| Compound | Case | Theory | Remark | Ti 2p BE shift vs. the same atom without the defect [eV] |
|---|---|---|---|---|
| monoclinic HfO2(010) between TiN(001) electrodes | Ti atom (bonded to 5 N at 2.02 to 2.17 Å and 1 O at 2.18 Å; bonded to the added O; 4.2 Å into the electrode from the electrode's outer plane) at O on N's site (4.2 Å into the electrode from the electrode's outer plane) in a stack | LAK ΔSCF on r2SCAN geometries | atoms' shifts narrowly missed their lab check; one small model of the interface; the stack has a lower, rebuilt form | -0.03 |